Relaxed structures from a DFT study of CH3 adsorbed on Si-terminated MnP-type RhSi(011) (axes b < a < c) precovered with 13.9 F per nm²

They can include metastable forms and reference structures, such as a clean host or a free molecule. Learned potentials proposed many of the starting structures, and made any amorphous part.

A slab (F22Rh48Si48), relaxed in rev-vdW-DF2 with the first 48 atoms held:
118
Lattice="13.2151 0 0 -5.5688 11.9845 0 0 0 22.5" pbc="T T F"
Si 12.645 1.027 6
Si 5.431 1.414 6
Si 7.949 4.023 6
Si 0.735 4.41 6
Si 3.253 7.019 6
Si 9.255 7.406 6
Si -1.443 10.016 6
Si 4.559 10.403 6
Rh 10.353 0.718 6.726
Rh 1.421 2.201 6.726
Rh 5.657 3.714 6.726
Rh 9.94 5.197 6.726
Rh 0.961 6.71 6.726
Rh 5.244 8.194 6.726
Rh -3.735 9.707 6.726
Rh 0.548 11.19 6.726
Rh 3.475 0.243 6.992
Rh 7.711 1.756 6.992
Rh -1.221 3.239 6.992
Rh 3.015 4.752 6.992
Rh 7.298 6.235 6.992
Rh -1.681 7.748 6.992
Rh 2.602 9.231 6.992
Rh 6.838 10.744 6.992
Si 3.701 2.543 7.718
Si 9.702 2.93 7.718
Si -0.995 5.539 7.718
Si 5.006 5.926 7.718
Si 7.524 8.535 7.718
Si 0.31 8.922 7.718
Si 2.828 11.531 7.718
Si -4.386 11.918 7.718
Si 0.161 2.173 8.795
Si 6.162 2.559 8.795
Si 8.68 5.169 8.795
Si 1.466 5.556 8.795
Si 3.984 8.165 8.795
Si -3.23 8.552 8.795
Si -0.712 11.161 8.795
Si 5.289 11.548 8.795
Rh 6.848 0.35 9.521
Rh 11.084 1.863 9.521
Rh 2.152 3.346 9.521
Rh 6.388 4.859 9.521
Rh -2.544 6.343 9.521
Rh 1.692 7.856 9.521
Rh 5.975 9.339 9.521
Rh -3.004 10.852 9.521
Rh -0.969 8.894 9.743
Rh 4.242 1.395 9.768
Rh 8.434 2.927 9.771
Rh -0.465 4.375 9.752
Rh 3.742 5.944 9.755
Rh 8.058 7.38 9.767
Rh 3.362 10.388 9.768
Rh 7.56 11.939 9.75
Si 4.408 3.761 10.448
Si 8.229 9.758 10.428
Si 9.084 0.739 10.527
Si 1.993 1.091 10.459
Si 10.493 4.078 10.457
Si -0.269 6.713 10.506
Si 5.806 7.076 10.468
Si 1.074 10.051 10.511
Si 5.533 0.346 11.628
Si 11.628 0.706 11.647
Si 6.963 3.672 11.648
Si 9.353 6.359 11.625
Si 2.239 6.736 11.64
Si -2.397 9.712 11.641
Si 0.852 3.465 11.679
Si 4.713 9.388 11.67
Rh 11.757 2.995 12.146
Rh 2.901 4.464 12.146
Rh 6.739 10.458 12.145
Rh 7.039 5.962 12.161
Rh -1.838 7.457 12.158
Rh 2.361 9.032 12.244
Rh -2.344 11.982 12.164
Rh 0.692 1.223 12.319
Rh 7.569 1.365 12.253
Rh 5.007 2.619 12.328
Rh 4.501 7.173 12.344
Rh 8.845 8.647 12.301
Rh 9.26 4.175 12.381
Rh 0.32 5.794 12.498
Rh -0.109 10.15 12.467
Rh 4.128 11.634 12.464
Si 0.879 7.801 13.718
Si 1.38 11.527 13.747
Si 10.38 5.068 14.231
Si -4.247 9.891 14.249
F 11.181 2.138 14.312
Si 5.181 3.846 14.277
F 6.31 5.039 14.329
F -3.132 11.098 14.315
Si 10.006 0.977 14.376
Si 1.466 1.988 14.388
F -1.241 4.729 14.357
F -2.72 6.697 14.373
Si 5.301 7.901 14.414
F 3.792 4.688 14.468
F 6.917 7.756 14.526
F -0.385 8.494 14.517
F 7.572 10.701 14.498
F 3.061 1.792 14.59
F 2.455 10.789 14.727
F 1.241 3.537 14.752
F 5.037 9.431 14.803
F 5.978 0.198 14.859
F 8.769 1.858 14.917
F 1.776 7.331 14.968
F 10.491 0.101 15.605
F 0.766 1.19 15.577
F 5.425 3.078 15.639
F 9.735 4.61 15.609
F 4.721 7.052 15.626
F -3.969 9.091 15.59

A slab (F22Rh48Si48), relaxed in rev-vdW-DF2 with the first 48 atoms held:
118
Lattice="13.2151 0 0 -5.5688 11.9845 0 0 0 22.5" pbc="T T F"
Si 12.645 1.027 6
Si 5.431 1.414 6
Si 7.949 4.023 6
Si 0.735 4.41 6
Si 3.253 7.019 6
Si 9.255 7.406 6
Si -1.443 10.016 6
Si 4.559 10.403 6
Rh 10.353 0.718 6.726
Rh 1.421 2.201 6.726
Rh 5.657 3.714 6.726
Rh 9.94 5.197 6.726
Rh 0.961 6.71 6.726
Rh 5.244 8.194 6.726
Rh -3.735 9.707 6.726
Rh 0.548 11.19 6.726
Rh 3.475 0.243 6.992
Rh 7.711 1.756 6.992
Rh -1.221 3.239 6.992
Rh 3.015 4.752 6.992
Rh 7.298 6.235 6.992
Rh -1.681 7.748 6.992
Rh 2.602 9.231 6.992
Rh 6.838 10.744 6.992
Si 3.701 2.543 7.718
Si 9.702 2.93 7.718
Si -0.995 5.539 7.718
Si 5.006 5.926 7.718
Si 7.524 8.535 7.718
Si 0.31 8.922 7.718
Si 2.828 11.531 7.718
Si -4.386 11.918 7.718
Si 0.161 2.173 8.795
Si 6.162 2.559 8.795
Si 8.68 5.169 8.795
Si 1.466 5.556 8.795
Si 3.984 8.165 8.795
Si -3.23 8.552 8.795
Si -0.712 11.161 8.795
Si 5.289 11.548 8.795
Rh 6.848 0.35 9.521
Rh 11.084 1.863 9.521
Rh 2.152 3.346 9.521
Rh 6.388 4.859 9.521
Rh -2.544 6.343 9.521
Rh 1.692 7.856 9.521
Rh 5.975 9.339 9.521
Rh -3.004 10.852 9.521
Rh -0.473 4.371 9.749
Rh 8.069 7.39 9.748
Rh 4.252 1.406 9.752
Rh 8.436 2.934 9.777
Rh 3.728 5.921 9.765
Rh -0.944 8.927 9.79
Rh 3.365 10.384 9.761
Rh 7.549 11.921 9.758
Si 1.988 1.091 10.426
Si 5.803 7.075 10.434
Si 9.102 0.736 10.513
Si 4.407 3.759 10.464
Si 10.497 4.076 10.477
Si -0.268 6.714 10.503
Si 8.227 9.757 10.451
Si 1.101 10.076 10.516
Si 11.613 0.66 11.643
Si 9.384 6.383 11.633
Si 2.231 6.639 11.616
Si 4.706 9.32 11.64
Si 5.561 0.367 11.657
Si 0.817 3.43 11.651
Si 6.987 3.707 11.683
Si -2.393 9.735 11.678
Rh 3.23 0.048 12.146
Rh 7.063 5.997 12.132
Rh 7.588 1.443 12.169
Rh 11.738 2.947 12.155
Rh 2.882 4.393 12.165
Rh -1.819 7.453 12.172
Rh 6.707 10.417 12.154
Rh 0.696 1.188 12.286
Rh 5.053 2.6 12.336
Rh 4.514 7.1 12.316
Rh 8.87 8.634 12.32
Rh 2.351 9.001 12.258
Rh 9.293 4.208 12.404
Rh -0.175 10.168 12.404
Rh 0.298 5.734 12.476
Rh 4.046 11.495 12.46
Si 1.033 7.644 13.739
Si 2.441 10.522 13.993
Si 1.764 1.811 14.233
Si 10.525 5.006 14.235
F 11.04 2.053 14.262
F 2.452 3.307 14.301
Si 5.629 7.676 14.256
F 6.269 9.183 14.313
Si 10.13 0.68 14.418
F -1.099 4.618 14.373
F -2.52 6.633 14.388
F 6.964 6.737 14.45
Si -3.988 9.631 14.408
F 3.048 0.849 14.526
Si 5.556 3.451 14.455
F -0.183 8.419 14.51
F 1.115 11.304 14.508
F -4.83 10.998 14.612
F 4.782 4.839 14.732
F 7.094 3.786 14.781
F -2.483 10.051 14.775
F 1.86 7.03 14.973
F 8.873 1.26 15.229
F 3.087 10.043 15.377
F 5.445 11.827 15.442
F 0.873 1.783 15.547
F 5.099 2.446 15.602
F 9.886 4.551 15.615
F 4.837 7.56 15.622
F 8.778 8.654 15.583

A slab (F22Rh48Si48), relaxed in rev-vdW-DF2 with the first 48 atoms held:
118
Lattice="13.2151 0 0 -5.5688 11.9845 0 0 0 22.5" pbc="T T F"
Si 12.645 1.027 6
Si 5.431 1.414 6
Si 7.949 4.023 6
Si 0.735 4.41 6
Si 3.253 7.019 6
Si 9.255 7.406 6
Si -1.443 10.016 6
Si 4.559 10.403 6
Rh 10.353 0.718 6.726
Rh 1.421 2.201 6.726
Rh 5.657 3.714 6.726
Rh 9.94 5.197 6.726
Rh 0.961 6.71 6.726
Rh 5.244 8.194 6.726
Rh -3.735 9.707 6.726
Rh 0.548 11.19 6.726
Rh 3.475 0.243 6.992
Rh 7.711 1.756 6.992
Rh -1.221 3.239 6.992
Rh 3.015 4.752 6.992
Rh 7.298 6.235 6.992
Rh -1.681 7.748 6.992
Rh 2.602 9.231 6.992
Rh 6.838 10.744 6.992
Si 3.701 2.543 7.718
Si 9.702 2.93 7.718
Si -0.995 5.539 7.718
Si 5.006 5.926 7.718
Si 7.524 8.535 7.718
Si 0.31 8.922 7.718
Si 2.828 11.531 7.718
Si -4.386 11.918 7.718
Si 0.161 2.173 8.795
Si 6.162 2.559 8.795
Si 8.68 5.169 8.795
Si 1.466 5.556 8.795
Si 3.984 8.165 8.795
Si -3.23 8.552 8.795
Si -0.712 11.161 8.795
Si 5.289 11.548 8.795
Rh 6.848 0.35 9.521
Rh 11.084 1.863 9.521
Rh 2.152 3.346 9.521
Rh 6.388 4.859 9.521
Rh -2.544 6.343 9.521
Rh 1.692 7.856 9.521
Rh 5.975 9.339 9.521
Rh -3.004 10.852 9.521
Rh 8.419 2.91 9.749
Rh -0.486 4.376 9.748
Rh -0.975 8.895 9.734
Rh 7.558 11.9 9.739
Rh 4.223 1.38 9.755
Rh 3.75 5.924 9.77
Rh 8.049 7.374 9.755
Rh 3.355 10.386 9.764
Si 9.084 0.737 10.529
Si 1.952 1.09 10.484
Si 4.437 3.72 10.492
Si 10.445 4.1 10.482
Si -0.3 6.707 10.541
Si 5.793 7.077 10.494
Si 8.263 9.706 10.477
Si 1.063 10.061 10.482
Si 5.563 0.384 11.642
Si 11.661 0.695 11.607
Si 0.824 3.407 11.61
Si 6.967 3.696 11.645
Si 9.404 6.41 11.636
Si 2.257 6.676 11.615
Si 4.69 9.35 11.617
Si -2.451 9.723 11.635
Rh 11.777 2.967 12.135
Rh 6.699 10.418 12.119
Rh 3.279 0.014 12.171
Rh 2.864 4.353 12.189
Rh 7.104 5.977 12.159
Rh 2.344 8.953 12.202
Rh 7.595 1.385 12.274
Rh -1.771 7.454 12.273
Rh 0.791 1.221 12.421
Rh 5.022 2.65 12.424
Rh 4.582 7.189 12.435
Rh 8.836 8.69 12.434
Rh -0.108 10.143 12.423
Rh 9.351 4.223 12.453
Rh 0.32 5.717 12.508
Rh 4.152 11.657 12.462
Si 2.172 2.635 13.732
F 4.272 5.24 13.739
Si -2.345 5.591 13.706
Si 0.949 7.688 13.723
Si 1.484 11.417 13.67
F -5.12 11.259 13.8
Si 10.051 1.161 14.245
F 9.157 2.529 14.345
Si 5.604 8.106 14.329
F 11.532 1.857 14.366
Si 5.482 4.003 14.411
F -1.142 4.72 14.416
F 6.61 5.218 14.365
F 7.211 7.827 14.392
Si -3.918 10.06 14.425
F 2.611 10.487 14.441
F -2.775 11.255 14.367
F 3.401 1.875 14.491
F 5.578 9.712 14.539
F -0.154 8.52 14.592
F -2.885 8.842 14.807
F 6.263 0.015 14.941
F 6.515 2.813 14.853
F 1.913 7.162 14.901
F 1.354 3.254 14.962
F 10.045 6.073 14.992
F 9.85 0.451 15.649
F 5.003 7.491 15.659
F 4.652 4.069 15.77
F 8.513 10.081 15.814

A slab (CF22H3Rh48Si48), relaxed in rev-vdW-DF2 with the first 48 atoms held:
122
Lattice="13.2151 0 0 -5.5688 11.9845 0 0 0 25" pbc="T T F"
Si 12.645 1.027 6
Si 5.431 1.414 6
Si 7.949 4.023 6
Si 0.735 4.41 6
Si 3.253 7.019 6
Si 9.255 7.406 6
Si -1.443 10.016 6
Si 4.559 10.403 6
Rh 10.353 0.718 6.726
Rh 1.421 2.201 6.726
Rh 5.657 3.714 6.726
Rh 9.94 5.197 6.726
Rh 0.961 6.71 6.726
Rh 5.244 8.194 6.726
Rh -3.735 9.707 6.726
Rh 0.548 11.19 6.726
Rh 3.475 0.243 6.992
Rh 7.711 1.756 6.992
Rh -1.221 3.239 6.992
Rh 3.015 4.752 6.992
Rh 7.298 6.235 6.992
Rh -1.681 7.748 6.992
Rh 2.602 9.231 6.992
Rh 6.838 10.744 6.992
Si 3.701 2.543 7.718
Si 9.702 2.93 7.718
Si -0.995 5.539 7.718
Si 5.006 5.926 7.718
Si 7.524 8.535 7.718
Si 0.31 8.922 7.718
Si 2.828 11.531 7.718
Si -4.386 11.918 7.718
Si 0.161 2.173 8.795
Si 6.162 2.559 8.795
Si 8.68 5.169 8.795
Si 1.466 5.556 8.795
Si 3.984 8.165 8.795
Si -3.23 8.552 8.795
Si -0.712 11.161 8.795
Si 5.289 11.548 8.795
Rh 6.848 0.35 9.521
Rh 11.084 1.863 9.521
Rh 2.152 3.346 9.521
Rh 6.388 4.859 9.521
Rh -2.544 6.343 9.521
Rh 1.692 7.856 9.521
Rh 5.975 9.339 9.521
Rh -3.004 10.852 9.521
Rh 4.212 1.389 9.732
Rh -0.965 8.892 9.749
Rh 7.548 11.893 9.737
Rh 8.442 2.937 9.758
Rh -0.481 4.377 9.798
Rh 3.733 5.903 9.785
Rh 8.062 7.384 9.767
Rh 3.359 10.396 9.805
Si 5.795 7.069 10.443
Si 9.13 0.749 10.452
Si 1.923 1.105 10.462
Si 4.422 3.705 10.528
Si -0.268 6.715 10.503
Si 8.245 9.735 10.47
Si 1.065 10.064 10.484
Si 10.478 4.079 10.564
Si 5.507 0.39 11.601
Si 11.665 0.67 11.599
Si 0.81 3.37 11.64
Si 6.926 3.703 11.618
Si 9.369 6.279 11.613
Si 2.256 6.658 11.644
Si 4.681 9.376 11.614
Si -2.391 9.67 11.621
Rh 7.583 1.347 12.148
Rh 7.057 5.963 12.14
Rh -1.835 7.393 12.136
Rh 6.722 10.422 12.14
Rh -2.339 11.94 12.115
Rh 2.381 8.951 12.155
Rh 11.73 2.861 12.265
Rh 2.985 4.364 12.333
Rh 4.143 11.568 12.333
Rh 0.787 1.178 12.427
Rh 5.061 2.615 12.425
Rh 4.554 7.175 12.352
Rh 8.882 8.636 12.36
Rh -0.076 10.198 12.428
Rh 9.223 4.112 12.507
Rh 0.338 5.656 12.456
F 8.451 2.371 13.724
Si 2.256 2.503 13.682
Si 1.401 11.572 13.68
F 3.349 1.373 14.21
Si 5.702 8.028 14.21
F 10.416 0.456 14.335
Si 4.203 4.608 14.346
F 5.718 5.235 14.321
F -2.822 6.807 14.301
Si 0.621 7.091 14.321
F 1.974 8.063 14.278
F -0.48 8.329 14.297
F 6.109 9.634 14.265
Si -3.941 9.924 14.277
F -4.769 11.329 14.319
Si 11.266 1.886 14.384
Si 10.152 5.169 14.37
F 7.198 7.388 14.362
F 2.604 10.822 14.485
F -2.436 10.447 14.565
F -1.534 4.806 14.772
F 6.178 0.293 14.887
F 1.62 3.033 15.059
F -0.629 1.422 15.169
F 3.382 5.685 15.211
F 4.439 3.409 15.384
F 10.435 2.655 15.516
F 5.01 7.857 15.629
F 8.869 9.179 15.625
F 9.228 5.068 15.656
C 0.575 6.38 16.035
H 0.843 5.317 16.05
H -0.433 6.503 16.453
H 1.302 6.941 16.643

A slab (CF22H3Rh48Si48), relaxed in rev-vdW-DF2 with the first 48 atoms held:
122
Lattice="13.2151 0 0 -5.5688 11.9845 0 0 0 25" pbc="T T F"
Si 12.645 1.027 6
Si 5.431 1.414 6
Si 7.949 4.023 6
Si 0.735 4.41 6
Si 3.253 7.019 6
Si 9.255 7.406 6
Si -1.443 10.016 6
Si 4.559 10.403 6
Rh 10.353 0.718 6.726
Rh 1.421 2.201 6.726
Rh 5.657 3.714 6.726
Rh 9.94 5.197 6.726
Rh 0.961 6.71 6.726
Rh 5.244 8.194 6.726
Rh -3.735 9.707 6.726
Rh 0.548 11.19 6.726
Rh 3.475 0.243 6.992
Rh 7.711 1.756 6.992
Rh -1.221 3.239 6.992
Rh 3.015 4.752 6.992
Rh 7.298 6.235 6.992
Rh -1.681 7.748 6.992
Rh 2.602 9.231 6.992
Rh 6.838 10.744 6.992
Si 3.701 2.543 7.718
Si 9.702 2.93 7.718
Si -0.995 5.539 7.718
Si 5.006 5.926 7.718
Si 7.524 8.535 7.718
Si 0.31 8.922 7.718
Si 2.828 11.531 7.718
Si -4.386 11.918 7.718
Si 0.161 2.173 8.795
Si 6.162 2.559 8.795
Si 8.68 5.169 8.795
Si 1.466 5.556 8.795
Si 3.984 8.165 8.795
Si -3.23 8.552 8.795
Si -0.712 11.161 8.795
Si 5.289 11.548 8.795
Rh 6.848 0.35 9.521
Rh 11.084 1.863 9.521
Rh 2.152 3.346 9.521
Rh 6.388 4.859 9.521
Rh -2.544 6.343 9.521
Rh 1.692 7.856 9.521
Rh 5.975 9.339 9.521
Rh -3.004 10.852 9.521
Rh -0.968 8.904 9.744
Rh 7.557 11.884 9.747
Rh 4.227 1.409 9.763
Rh 8.441 2.942 9.758
Rh -0.481 4.377 9.793
Rh 3.75 5.933 9.793
Rh 8.077 7.401 9.774
Rh 3.36 10.401 9.789
Si 9.136 0.753 10.484
Si 1.925 1.097 10.493
Si 4.391 3.732 10.544
Si -0.284 6.724 10.486
Si 5.827 7.081 10.46
Si 8.248 9.722 10.533
Si 1.073 10.063 10.47
Si 10.484 4.078 10.559
Si 5.584 0.374 11.597
Si 11.697 0.624 11.608
Si 6.915 3.747 11.605
Si 9.437 6.276 11.624
Si 2.244 6.668 11.607
Si 4.662 9.362 11.619
Si -2.413 9.684 11.608
Si 0.818 3.386 11.656
Rh 3.32 0.031 12.13
Rh -1.819 7.458 12.143
Rh 2.379 8.944 12.132
Rh 7.591 1.419 12.166
Rh 11.756 2.815 12.24
Rh 2.851 4.429 12.206
Rh 7.131 6.076 12.192
Rh 6.699 10.369 12.185
Rh 4.498 7.098 12.275
Rh 0.324 5.704 12.44
Rh -0.052 10.196 12.422
Rh 4.149 11.569 12.35
Rh 0.869 1.235 12.489
Rh 4.923 2.563 12.488
Rh 9.261 4.113 12.515
Rh 8.803 8.53 12.465
Si 2.798 2.019 13.694
Si 1.472 11.558 13.655
F 8.512 2.408 13.754
Si 6.934 8.012 14.034
F 2.117 8.014 14.248
F 6.69 4.872 14.284
Si 10.321 5.127 14.338
F -2.625 6.765 14.283
Si 0.725 7.089 14.322
F 5.355 7.477 14.28
Si -3.802 9.923 14.274
F -2.287 10.545 14.302
F -4.664 11.303 14.299
F 10.706 0.391 14.408
Si 11.466 1.859 14.388
F 2.226 3.436 14.368
Si 5.357 3.907 14.355
F -0.337 8.337 14.45
F 2.697 10.815 14.445
F 6.513 9.561 14.48
F -1.348 4.74 14.666
F 4.258 5.035 14.718
F 6.243 0.217 14.892
F 3.112 1.246 15.068
F -0.347 1.552 15.12
F 7.586 7.354 15.333
F 10.623 2.611 15.52
F 5.58 3.073 15.687
F 9.479 5.019 15.676
F -3.906 9.334 15.745
H 1.493 5.355 15.902
C 0.877 6.262 15.975
H -0.105 5.99 16.38
H 1.369 6.977 16.654

A slab (F22Rh48Si48), relaxed in rev-vdW-DF2 with the first 48 atoms held:
118
Lattice="13.2151 0 0 -5.5688 11.9845 0 0 0 25" pbc="T T F"
Si 12.645 1.027 6
Si 5.431 1.414 6
Si 7.949 4.023 6
Si 0.735 4.41 6
Si 3.253 7.019 6
Si 9.255 7.406 6
Si -1.443 10.016 6
Si 4.559 10.403 6
Rh 10.353 0.718 6.726
Rh 1.421 2.201 6.726
Rh 5.657 3.714 6.726
Rh 9.94 5.197 6.726
Rh 0.961 6.71 6.726
Rh 5.244 8.194 6.726
Rh -3.735 9.707 6.726
Rh 0.548 11.19 6.726
Rh 3.475 0.243 6.992
Rh 7.711 1.756 6.992
Rh -1.221 3.239 6.992
Rh 3.015 4.752 6.992
Rh 7.298 6.235 6.992
Rh -1.681 7.748 6.992
Rh 2.602 9.231 6.992
Rh 6.838 10.744 6.992
Si 3.701 2.543 7.718
Si 9.702 2.93 7.718
Si -0.995 5.539 7.718
Si 5.006 5.926 7.718
Si 7.524 8.535 7.718
Si 0.31 8.922 7.718
Si 2.828 11.531 7.718
Si -4.386 11.918 7.718
Si 0.161 2.173 8.795
Si 6.162 2.559 8.795
Si 8.68 5.169 8.795
Si 1.466 5.556 8.795
Si 3.984 8.165 8.795
Si -3.23 8.552 8.795
Si -0.712 11.161 8.795
Si 5.289 11.548 8.795
Rh 6.848 0.35 9.521
Rh 11.084 1.863 9.521
Rh 2.152 3.346 9.521
Rh 6.388 4.859 9.521
Rh -2.544 6.343 9.521
Rh 1.692 7.856 9.521
Rh 5.975 9.339 9.521
Rh -3.004 10.852 9.521
Rh 4.213 1.395 9.718
Rh -0.963 8.893 9.737
Rh 7.548 11.892 9.738
Rh 8.444 2.939 9.763
Rh -0.492 4.369 9.784
Rh 3.736 5.901 9.789
Rh 8.067 7.383 9.759
Rh 3.36 10.4 9.811
Si 5.799 7.07 10.437
Si 9.131 0.75 10.459
Si 1.923 1.115 10.451
Si 4.431 3.701 10.54
Si -0.265 6.697 10.494
Si 8.239 9.734 10.465
Si 1.065 10.043 10.5
Si 10.476 4.077 10.574
Si 5.518 0.459 11.611
Si 11.672 0.664 11.596
Si 6.941 3.719 11.63
Si 9.386 6.27 11.614
Si 2.266 6.678 11.636
Si 4.709 9.399 11.606
Si -2.42 9.726 11.605
Si 0.795 3.409 11.65
Rh 7.062 5.98 12.141
Rh -1.768 7.508 12.15
Rh -2.296 11.982 12.104
Rh 7.596 1.355 12.171
Rh 2.394 8.979 12.178
Rh 6.742 10.424 12.153
Rh 11.738 2.852 12.264
Rh 2.948 4.364 12.333
Rh 4.557 7.21 12.341
Rh 8.9 8.611 12.337
Rh 4.149 11.581 12.349
Rh 0.794 1.187 12.409
Rh -0.142 10.094 12.446
Rh 5.077 2.657 12.463
Rh 9.24 4.114 12.528
Rh 0.346 5.759 12.483
Si 0.312 7.911 13.64
Si 2.238 2.501 13.688
Si 1.345 11.523 13.661
F 8.466 2.377 13.751
F 3.357 1.404 14.226
Si 5.71 8.015 14.213
F 10.37 0.492 14.345
F -2.854 6.837 14.252
F 1.844 8.169 14.275
F 6.185 9.605 14.26
Si -3.872 9.846 14.284
F -4.593 11.306 14.28
Si 11.321 1.856 14.38
Si 10.251 5.19 14.352
F 5.423 5.345 14.401
F 7.17 7.299 14.37
Si 3.904 4.744 14.454
F 2.588 10.863 14.48
F -1.392 4.912 14.638
F -2.341 10.245 14.61
F 6.094 0.255 14.844
F 1.523 3 15.033
F -0.478 7.954 15.039
F 12.625 1.265 15.101
F 3.046 5.821 15.256
F 10.604 2.693 15.535
F 4.151 3.55 15.491
F 4.986 7.884 15.616
F 8.827 9.134 15.608
F 9.404 5.043 15.683
